Computed values

* oxygen vacancy complexed with 2 H in the vicinity of the interface of amorphous Al2O3 with bixbyite-type In2O3(001), 0.1 Å into the amorphous Al2O3 from interface 1: HSE06 (remark: one site in one model; one charge is only metastable; the passivant doesn't stay bonded at the defect; the defect moves or rebonds away from this site; includes a wider rearrangement of the stack; an unsure charge correction; its depth differs with its charge; this method missed its lab check) ε(+4/+2) − E_VBM of bixbyite In2O3 2.95 eV